Simulation summary

Formula	Theory	Energy at the step's foot relative to the terrace [eV]
a single In adatom at an A step (with a square microfacet) of Ir(111)	r2SCAN+rVV10	-1.216